Calculated properties

Q: What does r2SCAN give for lithium tetrathiophosphate (Li3PS4) [No. 80]?
A: The volume is 20.1 Å³ per atom.

Task: estimate the r2SCAN+U result for Pd3NiRb4F12 [No. 166].
Answer: volume 15.2 Å³ per atom